Computed values

Nb diffusion along the coincident-site Ru(0001)/TiN(111) heterointerface (Ti-terminated TiN), 16:13 coincidence cell, rotation angle 13.9°, TiN strained by 0.3% and 0.3%
functional: GGA-PBEsol
remark: the same calculation in r2SCAN missed its lab check; an idealized interface
energy difference between substitutional Nb and the most stable state of Nb there: 0.00 eV
substitutional niobium–ruthenium vacancy pair energy relative to the most stable niobium state there: 1.71 eV